Simulation summary

At the OFR2 level, In at the Zr position in PtSn2Zr2S10 in P-3m1 (1 in every 6 substituted) (remark: doubtful: it includes the strain energy of another functional's geometry) shows a substitution energy of 4.43 eV.

At the r2SCAN+rVV10 level, Sn4SeS3C4N4F4 in Pm shows a density of 3.523 g/cm³, a mean distance to the nearest neighbour of 1.690 Å, a lattice constant a of 7.640 Å, a lattice constant b of 4.293 Å, a lattice constant c of 11.93 Å and a β of the conventional cell of 90.13 °.

At the mBEEF level, neutral interstitial B in SnInNi6 in P-6m2 (24-atom supercell, referenced to the pure elements) (remark: doubtful: it includes the strain energy of another functional's geometry) shows a formation energy of -0.51 eV.

According to r²SCAN, Zn at the Cu position in Cu2MgBaSi2 in P-3m1 (5.56% Zn doping) has a lattice constant a of 4.193 Å, a lattice constant c of 7.724 Å, a mean distance from the doped site to its 7 nearest neighbours of 2.672 Å and a change in volume per atom of 0.330 %.

According to HSE, a neutral Ir-on-Ni antisite defect in NiIrScY in F-43m (32-atom supercell, referenced to the pure elements) (remark: doubtful: it includes the strain energy of another functional's geometry) has a formation energy of -1.02 eV.

According to HSEsol, the (100) surface plane of ZnCd2SeTe2 in I-4m2 (4.4 Å slab) has a computed band gap of 2.61 eV.

According to r²SCAN, a neutral vacant Ba site in CuBaO2 in P3121 (supercell of 36 atoms) (remark: doubtful: the result may have an error that comes from the set-up or the analysis) has a mean outward shift of the defect site's first shell of neighbours of 0.259 Å.

At the LDA level, a neutral vacant Si site (4-fold site) in ZnCu4Ca2Si3 in P-4m2 (supercell of 30 atoms) shows a density of states within about 0.4 eV of the Fermi level of 0.429 states/eV per atom.

According to HSEsol, the (010) surface plane of In3Rh2La3 in C2/m (7.2 Å slab) has a density of states within about 0.2 eV of the Fermi level of 0.579 states/eV per atom.

According to r2SCAN+SOC, Cu at the Zn position in Zn2AgMg5 in Fmmm (1 in every 8 substituted) (remark: doubtful: it includes the strain energy of another functional's geometry) has a substitution energy of 0.00 eV.

At the GGA-PBEsol level, Sc at the W position in Ti2WO6 in C222 (1 in every 4 substituted) shows a substitution energy of -6.12 eV.

At the r²SCAN level, a thin film exposing the (101) face of AlCr4V (approximately 8 Å thick, with Fe on the outermost Cr sites) (remark: doubtful) shows a density of states within about 0.2 eV of the Fermi level of 0.559 states/eV per atom, a spin polarisation near the Fermi level of 3.26 % and a largest spin moment on one atom of 3.001 μB.